DFT results

r2SCAN+rVV10 run on α-cristobalite SiO2(101) surface with 4.9 single silanol groups per nm², gain peak (mostly the symmetric C-H stretch of CH3 bonded to N) in the infrared difference spectrum (after less before, reacting groups only, field normal to the surface, 20 cm-1 line width) of the step B-O-H* + Hf(NMe2)4 → B-O-Hf(NMe2)3* + HNMe2 (earlier: BCl3 binds at O-H and loses Cl as HCl, then H2O replaces the grafted group's Cl with OH, releasing HCl (twice)), cell area 1.6 nm² (remark: such values missed their lab check in r2SCAN+rVV10; the product may have lower forms) finished: harmonic wavenumber = 2938 cm-1